[HSE] bixbyite In2O3, substitutional Pt impurity at the In site (PtIn), In(S6) site, q = +1: on-site IFC of Pt (softest axis) = 35.6 eV/Å², middle eigenvalue of the on-site force-constant matrix of Pt = 45.4 eV/Å², largest eigenvalue of the on-site force-constant matrix of Pt = 45.4 eV/Å²
[HSE] 3C-SiC, substitutional Pt impurity at the Si site (PtSi), in the q = +2 charge state (remark: from a small supercell, whose images affect the defect strongly): onsite force constant Φii of the platinum atom along any direction = 20.7 eV/Å²